Simulation summary

Q: What does PET-OMat-S (machine-learned potential) give for ScGaN2 (P4/mmm)?
A: The isotropic shear modulus μ (Hill approximation) is 132.0 GPa, the aggregate Young's modulus Y (VRH) is 321.7 GPa, the elastic constant C11 is 404.5 GPa, the elastic constant C12 is 53.19 GPa, the elastic constant C13 is 122.7 GPa and the elastic constant C33 is 310.7 GPa.

Q: What does PET-MAD-S 1.6 (machine-learned potential) give for Sn3SiSe8 (C2/m)?
A: The isotropic shear modulus μ (Hill approximation) is 20.43 GPa and the aggregate Young's modulus Y (VRH) is 53.41 GPa.